First-principles data

r²SCAN gives orthorhombic Ti5CoPd4 (Pmm2) a single-crystal elastic constant C44 of 73.1 GPa, a single-crystal elastic constant C55 of 77.8 GPa and a single-crystal elastic constant C66 of 32.8 GPa.
r²SCAN predicts that cubic HfVCo4 (F-43m) has a bare conduction-electron plasma energy Ep of 3.00 eV, a lowest-energy plasmon of 9.52 eV, a localised surface plasmon Q factor (−ε1/ε2) for 633 nm light of 0.22, an opaque-surface solar absorptance α_sol of 36 %, a daylight transmission at 10 nm thickness of 19 % and a mean interband ε″ (800–2500 nm) of 61.
r²SCAN predicts that cubic ZnIn2 (Fm-3m) has a reflectance trough wavelength of 410 nm and a dip reflectance of 73 %.
r²SCAN gives rhombohedral Hf2Ni3Sn2 (R3m) an average QTAIM charge of Hf of 1.56 e, an average QTAIM charge of Ni of -0.85 e and an average QTAIM charge of Sn of -0.28 e.